compound & system & functional & remark & result \\
\hline
amorphous InGaZnO4 of low density (4.75 g/cm³) & O atom (bonded to 4 Zn; 2.68 Å from the defect) at an O vacancy (charge 0; the missing O was bonded to 2 In and 1 Zn; nearest metals In at 2.1 Å, In at 2.2 Å, Zn at 2.5 Å, Zn at 2.8 Å and Zn at 3.6 Å) & LAK on r2SCAN geometries & such values missed their lab check; a learned potential made the glass; the sign means little, as η is near 1 & NQCC C_Q for ¹⁷O 2.20 MHz \\
amorphous InGaZnO_x (In/Ga/Zn molar ratio 2/1/1) & O atom (of a hydroxyl; neighbours In at 2.24 Å (which has 6 O), In at 2.39 Å (5 O), In at 2.44 Å (6 O); H at 0.993 Å; 0.99 Å from the defect) at interstitial H (charge -1; as a hydroxyl; nearest metals In at 2.5 Å, In at 2.7 Å, Zn at 2.8 Å, Zn at 2.8 Å and In at 2.9 Å) & LAK on r2SCAN geometries & such values missed their lab check; a learned potential made the glass; the structure isn't a minimum in HSE06; metals trap two of the electrons, and in HSE06 such forms are almost never as stable as charge +1; includes a lasting rearrangement of the glass; the sign means little, as η is near 1 & NQCC C_Q for ¹⁷O -5.34 MHz; quadrupolar asymmetry parameter ηQ 0.88 \\